Simulation summary

[r2SCAN] Cs3Ag(PO4)2 (C2/m, #12): Vzz(Ag) = 1.62 ×10²¹ V/m², EFG asymmetry parameter η at the Ag site = 0.64, Vzz(P) = -4.22 ×10²¹ V/m², EFG asymmetry parameter η at the P site = 0.62
[r2SCAN] HoGa6 (P4/nbm, #125): mass density = 7.42 g/cm^3
[r2SCAN+rVV10] Ba3AgAs4 (Immm): average interband contribution to Im(ε) in the 800–2500 nm range = 5.5
[r2SCAN+rVV10] Tl2IF5 (P-1, #2): hull distance = 123 meV atom⁻¹, cohesive energy Ec = 3.02 eV per atom, mass density = 6.92 g/cm^3, ΔEf with SOC = -1.645 eV per atom
[r2SCAN] Ti3Ni4Al2 (P-3m1) (remark: metallic, and in good metals electrons carry most of the heat): electronic thermal conductivity from the Wiedemann–Franz law at 300 K = 5.8 W/m·K, ratio of bulk modulus to shear modulus = 2.89, longitudinal elastic wave velocity (vl) = 6.26 km/s, transverse speed of sound = 3.04 km/s, Debye-averaged speed of sound = 3.42 km/s, Debye characteristic temperature = 434 K, minimum lattice contribution to the thermal conductivity = 1.2 W/m·K
[r2SCAN shifted to the HSE06 gap] ZnP2O6 (Cc): threshold energy for direct absorption of 1 per micrometer = 7.34 eV, theoretical blueshift of the absorption onset from the bandgap = 0.39 eV, threshold energy for direct absorption of 10 per micrometer = 8.48 eV, α at 589 nm (direct transitions only) = 0.00 per μm, theoretical maximum power conversion efficiency of a 0.5 μm thick solar cell from direct absorption = 0.0 %
[r2SCAN] ScTiIr2 (P4/mmm, #123): absorption cross section per unit volume of a small sphere in water from 400 to 700 nm = 12 μm²/μm³, absorption cross section per unit volume of a small sphere in water from 700 to 1350 nm = 6.0 μm²/μm³
[r2SCAN] Ti2NiIr2CuAl2 (P-4m2, #115): E_form = -0.80 eV per atom